r²SCAN gives Hf3NbZn12 [P4/mmm] a Hf 5d orbital occupancy per atom of 4.1, a normalized first moment of the occupied Hf 5d projected density of states about E_F of -1.78 eV, a Nb 4d orbital occupancy per atom of 5.3, a normalized first moment of the occupied Nb 4d projected density of states about E_F of -1.59 eV, a Zn 3d orbital occupancy per atom of 9.9 and a normalized first moment of the occupied Zn 3d projected density of states about E_F of -7.12 eV.
r²SCAN gives SnIr2Si [Pmmn] an Ir 5d orbital occupancy per atom of 8.2, a normalized first moment of the occupied Ir 5d projected density of states about E_F of -3.30 eV, a Sn 5s orbital occupancy per atom of 1.4, a normalized first moment of the occupied Sn 5s projected density of states about E_F of -7.97 eV, a Sn 5p orbital occupancy per atom of 2.5 and a normalized first moment of the occupied Sn 5p projected density of states about E_F of -3.98 eV.
r2SCAN+rVV10 predicts that La2SnAs [Cmcm] has a La 5d orbital occupancy per atom of 2.1, a La 4f orbital occupancy per atom of 0.1, a normalized first moment of the occupied La 4f projected density of states about E_F of -1.77 eV, a Sn 5s orbital occupancy per atom of 1.3, a normalized first moment of the occupied Sn 5s projected density of states about E_F of -7.28 eV and a Sn 5p orbital occupancy per atom of 2.7.
r2SCAN+rVV10 gives Ga2Po5 [I4/m] a Ga 4s orbital occupancy per atom of 1.2, a centroid of the occupied Ga 4s PDOS (E_VBM = 0) of -6.12 eV, a Ga 4p orbital occupancy per atom of 1.9, a centroid of the occupied Ga 4p PDOS (E_VBM = 0) of -4.33 eV, a Po 6p orbital occupancy per atom of 4.1 and a centroid of the occupied Po 6p PDOS (E_VBM = 0) of -2.22 eV.
r²SCAN predicts that MgDy2Si2 [P4/mbm] has a Dy 5d orbital occupancy per atom of 2.4, a normalized first moment of the occupied Dy 5d projected density of states about E_F of -2.12 eV, a Si 3p orbital occupancy per atom of 3.2 and a normalized first moment of the occupied Si 3p projected density of states about E_F of -2.64 eV.
r2SCAN+rVV10 gives C26H26Br2N4O2 [P-1] a N 2p orbital occupancy per atom of 3.4, a centroid of the occupied N 2p PDOS (E_VBM = 0) of -4.87 eV, a Br 4p orbital occupancy per atom of 5.0 and a centroid of the occupied Br 4p PDOS (E_VBM = 0) of -2.56 eV.
r2SCAN+rVV10 predicts that HgK6O2 [P-31m] has a K 3p orbital occupancy per atom of 5.9, a normalized first moment of the occupied K 3p projected density of states about E_F of -14.72 eV, a Hg 5d orbital occupancy per atom of 10, a normalized first moment of the occupied Hg 5d projected density of states about E_F of -7.78 eV, an O 2p orbital occupancy per atom of 5.4 and a normalized first moment of the occupied O 2p projected density of states about E_F of -1.51 eV.
r2SCAN+rVV10 gives Au3K2FrSb2 [R-3m] a K 3p orbital occupancy per atom of 6.0, a centroid of the occupied K 3p PDOS (E_VBM = 0) of -14.64 eV, an Au 5d orbital occupancy per atom of 9.8, a centroid of the occupied Au 5d PDOS (E_VBM = 0) of -3.61 eV, a Sb 5s orbital occupancy per atom of 1.7 and a centroid of the occupied Sb 5s PDOS (E_VBM = 0) of -8.66 eV.
r²SCAN predicts that Rb3B12H12I [R-3m] has a Rb 4p orbital occupancy per atom of 6.0, a centroid of the occupied Rb 4p PDOS (E_VBM = 0) of -9.46 eV, a B 2p orbital occupancy per atom of 2.4, a H 1s orbital occupancy per atom of 1.0, a centroid of the occupied H 1s PDOS (E_VBM = 0) of -3.13 eV and an I 5p orbital occupancy per atom of 5.7.
r2SCAN+U gives PtFeLiO4 [Imma] a Fe 3d orbital occupancy per atom of 5.6, a centroid of the occupied Fe 3d PDOS (E_VBM = 0) of -6.39 eV, a Pt 5d orbital occupancy per atom of 7.6, a centroid of the occupied Pt 5d PDOS (E_VBM = 0) of -4.00 eV, an O 2p orbital occupancy per atom of 5.0 and a centroid of the occupied O 2p PDOS (E_VBM = 0) of -3.85 eV.
r²SCAN predicts that W2AgErO8 [C2/m] has an Ag 4d orbital occupancy per atom of 9.9, a centroid of the occupied Ag 4d PDOS (E_VBM = 0) of -1.11 eV, an Er 5d orbital occupancy per atom of 1.1, a centroid of the occupied Er 5d PDOS (E_VBM = 0) of -3.80 eV, a W 5d orbital occupancy per atom of 3.1 and a centroid of the occupied W 5d PDOS (E_VBM = 0) of -4.65 eV.
r²SCAN predicts that Fe2Mo3N [P4132] has a Mo 4d orbital occupancy per atom of 5.1, a normalized first moment of the occupied Mo 4d projected density of states about E_F of -3.00 eV, a Fe 3d orbital occupancy per atom of 6.6, a normalized first moment of the occupied Fe 3d projected density of states about E_F of -2.76 eV, a N 2p orbital occupancy per atom of 4.0 and a normalized first moment of the occupied N 2p projected density of states about E_F of -6.52 eV.
r²SCAN gives Pd7La3Ge4 [C2/m] a La 5d orbital occupancy per atom of 2.1, a normalized first moment of the occupied La 5d projected density of states about E_F of -2.72 eV, a La 4f orbital occupancy per atom of 0.2, a normalized first moment of the occupied La 4f projected density of states about E_F of -2.15 eV, a Pd 4d orbital occupancy per atom of 9.2 and a normalized first moment of the occupied Pd 4d projected density of states about E_F of -3.26 eV.
r²SCAN gives OsRuSb4 [P2/m] a Sb 5p orbital occupancy per atom of 3.2 and a centroid of the occupied Sb 5p PDOS (E_VBM = 0) of -3.28 eV.
r²SCAN gives Au5Ba3 [Cmcm] a Ba 5p orbital occupancy per atom of 6.0, a normalized first moment of the occupied Ba 5p projected density of states about E_F of -14.13 eV, an Au 5d orbital occupancy per atom of 9.8 and a normalized first moment of the occupied Au 5d projected density of states about E_F of -4.47 eV.
r2SCAN+rVV10 gives BiCaS2F [P4/nmm] a F 2p orbital occupancy per atom of 5.8 and a centroid of the occupied F 2p PDOS (E_VBM = 0) of -5.03 eV.
r2SCAN+rVV10 gives PtCs2I2Br4 [I4/mmm] a Br 4p orbital occupancy per atom of 5.4 and a centroid of the occupied Br 4p PDOS (E_VBM = 0) of -2.02 eV.
r²SCAN gives Ga2RhY8 [C2/m] a Ga 4p orbital occupancy per atom of 2.6 and a normalized first moment of the occupied Ga 4p projected density of states about E_F of -1.69 eV.
r²SCAN gives CrWV2 [Fm-3m] a V 3d orbital occupancy per atom of 3.9, a normalized first moment of the occupied V 3d projected density of states about E_F of -1.80 eV, a W 5d orbital occupancy per atom of 5.1, a normalized first moment of the occupied W 5d projected density of states about E_F of -2.33 eV, a Cr 3d orbital occupancy per atom of 5.1 and a normalized first moment of the occupied Cr 3d projected density of states about E_F of -1.83 eV.
r²SCAN predicts that GaCoIr2 [Fm-3m] has an Ir 5d orbital occupancy per atom of 8.1, a normalized first moment of the occupied Ir 5d projected density of states about E_F of -3.05 eV, a Co 3d orbital occupancy per atom of 7.6, a normalized first moment of the occupied Co 3d projected density of states about E_F of -2.31 eV, a Ga 4s orbital occupancy per atom of 1.2 and a normalized first moment of the occupied Ga 4s projected density of states about E_F of -7.80 eV.
r²SCAN gives Ga4In2Ca [Cmcm] a Ga 4p orbital occupancy per atom of 2.3 and a normalized first moment of the occupied Ga 4p projected density of states about E_F of -3.50 eV.
r2SCAN+U gives CoMgSi2O6 orthopyroxene a Co 3d orbital occupancy per atom of 7.2, a centroid of the occupied Co 3d PDOS (E_VBM = 0) of -2.28 eV, a Si 3p orbital occupancy per atom of 0.9, a centroid of the occupied Si 3p PDOS (E_VBM = 0) of -5.11 eV, an O 2p orbital occupancy per atom of 5.2 and a centroid of the occupied O 2p PDOS (E_VBM = 0) of -3.34 eV.
r2SCAN+rVV10 predicts that C22H16AgN2O8S8 [P-1] has an Ag 4d orbital occupancy per atom of 9.7, a normalized first moment of the occupied Ag 4d projected density of states about E_F of -4.58 eV, a C 2p orbital occupancy per atom of 2.4, a normalized first moment of the occupied C 2p projected density of states about E_F of -6.79 eV, an O 2p orbital occupancy per atom of 4.0 and a normalized first moment of the occupied O 2p projected density of states about E_F of -6.47 eV.
r²SCAN predicts that GaCo5Mg2Si2 [P4/mbm] has a Si 3p orbital occupancy per atom of 3.2 and a normalized first moment of the occupied Si 3p projected density of states about E_F of -4.61 eV.
r2SCAN+rVV10 predicts that C21H14ClNO [P-1] has a C 2p orbital occupancy per atom of 2.8, a centroid of the occupied C 2p PDOS (E_VBM = 0) of -4.81 eV, a H 1s orbital occupancy per atom of 0.7, a centroid of the occupied H 1s PDOS (E_VBM = 0) of -5.83 eV, an O 2p orbital occupancy per atom of 4.6 and a centroid of the occupied O 2p PDOS (E_VBM = 0) of -3.44 eV.
r²SCAN gives AuV5 [Cmmm] a V 3d orbital occupancy per atom of 4.0, a normalized first moment of the occupied V 3d projected density of states about E_F of -1.51 eV, an Au 5d orbital occupancy per atom of 9.5 and a normalized first moment of the occupied Au 5d projected density of states about E_F of -5.82 eV.
r²SCAN gives SnZnSc [P63/mmc] a Sc 3d orbital occupancy per atom of 2.1, a normalized first moment of the occupied Sc 3d projected density of states about E_F of -1.93 eV, a Zn 3d orbital occupancy per atom of 9.9, a normalized first moment of the occupied Zn 3d projected density of states about E_F of -8.10 eV, a Sn 5s orbital occupancy per atom of 1.5 and a normalized first moment of the occupied Sn 5s projected density of states about E_F of -8.45 eV.
r²SCAN gives SnInSr2O6 [P21/c] an In 5s orbital occupancy per atom of 0.5, a normalized first moment of the occupied In 5s projected density of states about E_F of -5.05 eV, an In 5p orbital occupancy per atom of 0.7, a normalized first moment of the occupied In 5p projected density of states about E_F of -2.76 eV, a Sn 5s orbital occupancy per atom of 0.6 and a normalized first moment of the occupied Sn 5s projected density of states about E_F of -5.92 eV.
r²SCAN predicts that Zn2La3Si3 [Cmcm] has a La 5d orbital occupancy per atom of 2.4, a normalized first moment of the occupied La 5d projected density of states about E_F of -1.92 eV, a La 4f orbital occupancy per atom of 0.1, a normalized first moment of the occupied La 4f projected density of states about E_F of -1.66 eV, a Zn 3d orbital occupancy per atom of 9.9 and a normalized first moment of the occupied Zn 3d projected density of states about E_F of -7.58 eV.
r2SCAN+rVV10 predicts that C4H10NO5P [P-1] has a C 2p orbital occupancy per atom of 2.7, a centroid of the occupied C 2p PDOS (E_VBM = 0) of -4.35 eV, a H 1s orbital occupancy per atom of 0.7, a centroid of the occupied H 1s PDOS (E_VBM = 0) of -4.88 eV, a P 3p orbital occupancy per atom of 1.2 and a centroid of the occupied P 3p PDOS (E_VBM = 0) of -5.74 eV.
r²SCAN gives Sn2RuLa5 [Pbam] a Sn 5s orbital occupancy per atom of 1.4, a normalized first moment of the occupied Sn 5s projected density of states about E_F of -6.93 eV, a Sn 5p orbital occupancy per atom of 3.0 and a normalized first moment of the occupied Sn 5p projected density of states about E_F of -1.54 eV.
r²SCAN gives Ti2SrF10 [C2/c] a Ti 3d orbital occupancy per atom of 1.7, a centroid of the occupied Ti 3d PDOS (E_VBM = 0) of -2.99 eV, a F 2p orbital occupancy per atom of 5.5 and a centroid of the occupied F 2p PDOS (E_VBM = 0) of -1.82 eV.